We ran r2SCAN meta-GGA on CdCuRbS2 in I-4m2 and found that its mass per unit volume is 4.63 g cm⁻³, its formation energy with respect to competing phases is 68 meV/atom and its E_coh per atom is 3.12 eV per atom.
We ran r2SCAN meta-GGA on InCuPd2 in Pmmn and found that its mass per unit volume is 10.65 g cm⁻³, its E_coh per atom is 4.05 eV per atom and its DOS at EF is 0.29 per eV per atom.
We ran r2SCAN+U+rVV10 on WVKBr6 in P3 and found that its mass per unit volume is 4.30 g cm⁻³ and its formation energy with respect to competing phases is 27 meV/atom.
We ran r2SCAN meta-GGA on Sr2Pt2InH2 in C2/c (no spin) and found that its mass per unit volume is 8.46 g cm⁻³, its E_coh per atom is 3.82 eV per atom and its DOS at EF is 0.40 per eV per atom.
When HgPtF6 in R-3 is calculated with r2SCAN meta-GGA, the mass per unit volume is 7.49 g cm⁻³, the formation energy with respect to competing phases is -85 meV/atom and the E_coh per atom is 3.02 eV per atom. As measured, it has a density of 7.55 g/cm³ (LiSbF6 type, powder).
We ran r2SCAN meta-GGA on TcLiO4 in Cmcm and found that its mass per unit volume is 3.58 g cm⁻³ and its E_coh per atom is 4.99 eV per atom.
When EuYO4H2 in P2_1/m is calculated with r2SCAN+rVV10, the mass per unit volume is 5.64 g cm⁻³, the formation energy with respect to competing phases is 2 meV/atom and the E_coh per atom is 5.54 eV per atom.
When Ni3BaO6 in Cmcm is calculated with r2SCAN+U, the mass per unit volume is 5.22 g cm⁻³ and the formation energy with respect to competing phases is 30 meV/atom.
We ran r2SCAN+rVV10 on ZrMgF6 in R-3 and found that its mass per unit volume is 3.48 g cm⁻³ and its formation energy with respect to competing phases is 18 meV/atom.
We ran r2SCAN+rVV10 on AcOI2 in C2/m and found that its mass per unit volume is 6.48 g cm⁻³, its formation energy with respect to competing phases is 31 meV/atom and its E_coh per atom is 4.70 eV per atom.
We ran r2SCAN meta-GGA on GaSr2SbO6 in R-3 and found that its mass per unit volume is 6.30 g cm⁻³, its formation energy with respect to competing phases is -13 meV/atom and its E_coh per atom is 5.07 eV per atom. Measurements on GaSr2SbO6 (tetragonal, I4/m) find a density of 6.22 g/cm³.
When ThBaO3 in R-3c is calculated with r2SCAN meta-GGA, the mass per unit volume is 7.54 g cm⁻³, the formation energy with respect to competing phases is 19 meV/atom and the E_coh per atom is 6.92 eV per atom. In the lab, ThBaO3 (phase not stated) shows a density of 7.66 g/cm³.